First-principles data

Task: estimate the ωB97M-V//ωB97X-D3(BJ) result for the gas-phase dissociative ionization e⁻ + CoH(iPr-amd) → CoH + iPr-amd⁺ (rearranged) + 2 e⁻ (iPr-amd: N,N'-diisopropylacetamidinato) (remark: not checked against measurements).
Answer: thermochemical threshold energy at 0 K 9.04 eV